DFT results

We ran r²SCAN on an O atom (bonded to 4 In; 2.44 Å from the defect) at an O vacancy holding one H (charge +1; as H on metal; the missing O was bonded to 4 In; nearest metals In at 2.0 Å, In at 2.4 Å, In at 2.5 Å, In at 2.7 Å and Zn at 3.1 Å) in amorphous In-Zn oxide (In:Zn = 5:1) (remark: such values missed their lab check; a learned potential made the glass) and found that its NQCC C_Q for ¹⁷O is 2.39 MHz and its η (EFG) is 0.20.